formula & space group & system & method & remark & result \\
\hline
tetragonal ordered Mg$_7$In$_{0.5}$Ga$_{0.5}$ & P4/mmm & neutral $\mathrm{N_{i}}$, 64-atom host supercell & HSE06 & doubtful & density of states within about 0.4 eV of the Fermi energy 0.322 states/eV per atom \\
cubic ZnCu$_7$ & Fm$\bar{3}$m & neutral $\mathrm{C_{i}}$, copper-rich, 32 atoms/cell & LDA & doubtful: it includes the strain energy of another functional's geometry & formation enthalpy 2.56 eV \\
tetragonal AgRh$_2$Y$_3$ & P4/mmm & - & MACE-MPA-0 (machine-learned potential) & - & volume 21.8 Å³ per atom \\
triclinic AlPS$_3$Se & P1 & - & r2SCAN & - & a 5.641 angstrom; b-axis lattice constant 5.745 angstrom; c-axis length 5.914 angstrom \\
tetragonal Al$_3$CuNi$_4$ & P4/mmm & - & PBEsol & - & calculated band gap E$_g$ 0.00 eV \\
Pd5Au4Bi & P4/mmm & (110) surface, 4.7 Å film & HISS & - & calculated band gap E$_g$ 0.00 eV \\
triclinic Hg$_3$Cd$_5$Se$_6$Te$_2$ & P1 & neutral $\mathrm{V_{Se}}$ (site 1 of 6), 32-atom supercell, referenced to the pure elements & PBEsol & - & formation enthalpy 1.81 eV \\
monoclinic HfLi$_2$K$_2$Se$_4$ & C2/m & (010) face, thickness t = 8.0 Å & N12-SX & - & calculated band gap E$_g$ 2.60 eV \\